First-principles data

crystal; symmetry; system; method; remark; result
V3MnNi8; Fmmm; double counting: fixed, bands: r2scan, kelvin: 600; r2SCAN+DMFT at 600 K with a fixed double counting; -; magnetic ions' share of the states at the poorer edge of the gap by DMFT, taken as 0 if there is no gap or a wide band sets it 0.00 %
GeSe3S; P21; -; r2SCAN+rVV10; -; "density 4.09 g/cm³; energy above competing phases 54 meV/atom; cohesive energy 3.20 eV/atom"
calcite-type iron(III) borate; -; element: Fe; PBEsol+U+V; -; "mean U by linear response 6.19 eV; mean V to the ligands by linear response 0.97 eV; d share of the valence-band top by PBEsol+U+V 8 %"
CrNb2N3; P-62m; -; PBEsol+DMFT at 600 K with a fixed double counting, paramagnetic; -; "paramagnet's gap by DMFT 0.0 eV; mass enhancement by DMFT 3.67; electronic heat capacity coefficient γ by DMFT, per formula unit 46.3 mJ/(mol K²); largest instantaneous local moment along one axis by DMFT 2.38 μB; paramagnet's largest lasting local moment along one axis by DMFT 1.50 μB"
BiIr2O7; Pbcn; -; r2SCAN+rVV10; -; energy of formation -0.81 eV per atom
LaCo2Cu2Ag; Cmmm; -; r²SCAN; -; volume 16.2 Å³ per atom
PtTi4N3; R-3m; -; r²SCAN; -; bulk modulus 253 GPa
KLaRuH6; F-43m; -; r²SCAN; -; "energy to give off H2 1.35 eV per molecule; mass that the first step gives off as H2 1.41 %"
Nb5V2N8; Cmcm; -; r²SCAN; the magnetic order is undecided; "largest atomic moment 1.26 μB; magnetisation 0.23 T; size of the spin polarisation at Fermi level 89 %; lead of parallel spins over the best other order 2 meV per magnetic atom"
Sc2RhO5; Pmn21; -; r²SCAN; the magnetic order is undecided; net moment 0.02 μB per atom
Rh2SiSe5; P2/m; -; r2SCAN+rVV10; -; net moment 0.00 μB per atom
Ga2CrO5; P-1; -; r2SCAN+U; -; volume 10.7 Å³ per atom
Mn2IrPd2Cu; P-4m2; -; r²SCAN; -; "density 11.50 g/cm³; cohesive energy 4.51 eV/atom; states at Fermi level 0.534 per eV per atom"
V5Te4; C2/m; -; r2SCAN+rVV10; the magnetic order is undecided; "largest atomic moment 2.22 μB; magnetisation 0.00 T; size of the spin polarisation at Fermi level 0.00 %"
La2I2Br; C2/m; -; r2SCAN+D4; -; "shear modulus 10 GPa; Young's modulus 26 GPa"
Sr2CuNiCoFeN4; P21/m; -; r²SCAN; -; energy of formation -0.31 eV per atom
TaN; P3m1; along: 0 0 1; r²SCAN; -; "ideal tensile strength along c 103.8 GPa; tensile strain at the peak stress 22 %"
Ti2MnAl5; P4/mmm; -; GGA-PBEsol; -; "largest atomic moment 1.54 μB; magnetisation 0.00 T; size of the spin polarisation at Fermi level 0.00 %; lead of parallel spins over the best other order -9 meV per magnetic atom"
Ra3SrV2W2O12; R-3; -; HSE; -; theoretical band gap 1.53 eV
In2Ge3Sb2; Pm; -; HSE06+D3; -; volume 28.7 Å³ per atom
PtTiO4; P21/c; treated as non-magnetic; r²SCAN; -; theoretical band gap 1.13 eV
GeNbO; P21/c; -; r²SCAN; -; volume 14.3 Å³ per atom
AuSnF3; P-1; -; r2SCAN+rVV10; -; volume 15.0 Å³ per atom
MgSn(BO3)2; R-3; -; an optimally tuned hybrid (PBE-based); -; "tuned share of exact exchange at short range 31.5 %; spread of the Wannier function that it's tuned on 0.89 Å²"
InNbTe3; P-1; -; r2SCAN+rVV10; -; energy of formation -0.37 eV per atom
Nd2InGe2; P4/mbm; -; r²SCAN; -; energy of formation -0.84 eV per atom
ZrTi3Mn4Fe4; P-4m2; -; r²SCAN; -; energy of formation -0.14 eV per atom
Cd4Zn7CoMo12O48; P1; -; r2SCAN+U; -; volume 37.4 Å³ per atom
Rb2UO4 (rubidium monouranate); I4/mmm; -; HSE; -; theoretical band gap 3.87 eV
TeSO; P1; -; r2SCAN+rVV10; -; energy of formation -0.54 eV per atom
ScFe; R-3m; -; r²SCAN; -; net moment 0.83 μB per atom
CsLaFe12O20; F23; -; r2SCAN+U; -; "density 4.03 g/cm³; energy above competing phases 157 meV/atom"